DFT results

- Os3Cr3La4O18 (No. 8): r²SCAN mass density 7.53 g/cm3, decomposition energy ΔEd (compound minus competing phases) 54 meV/atom, cohesive energy (E_coh) 6.06 eV per atom